| Formula | Case | Functional | Remark | Quadrupole coupling C_Q of ¹⁷O [MHz] |
|---|---|---|---|---|
| amorphous gallium zinc oxide with an atomic Ga:Zn ratio of 1:1 | O atom (bonded to 2 Ga and 1 Zn; 3.12 Å from the defect) at an O vacancy holding two H (charge 0; as two H on metals; the missing O was bonded to 2 Ga and 1 Zn; nearest metals Ga at 1.7 Å, Ga at 2.0 Å, Zn at 2.4 Å, Zn at 3.0 Å and Zn at 3.3 Å) | LAK on r2SCAN geometries | such values missed their lab check; a learned potential made the glass | 5.05 |